First-principles data

According to PBEsol ΔSCF on r²SCAN+rVV10 geometries, a surface Al atom (bonded to 5 O, and to N of the adsorbate; 0.9 Å below the adsorbate-free surface's top heavy atom) beside the adsorbed product of the step OH* + aniline → NHPh* + H2O on hydroxylated α-Al<sub>2</sub>O<sub>3</sub>(0001) (15.3 bridging OH/nm²) (adsorbate coverage of 0.73 per nm²) (remark: its calibration, in a metal, may not carry over; the product may have lower forms) has an Al 2p3/2 BE (vs. E<sub>vac</sub> of the adsorbate-free surface, one-point calibration to experiment) of 76.99 eV.